First-principles data

- WOF3 in P212121: r²SCAN+rVV10//rev-vdW-DF2 (remark: not checked against measurements; open d shells are described poorly without a U) formation energy per atom (from solid W and O₂ gas and F₂ gas) -2.66 eV/atom
- hafnium dodecaboride (HfB12) in Fm-3m: r²SCAN+rVV10//rev-vdW-DF2 (remark: not checked against measurements) formation energy per atom -0.20 eV/atom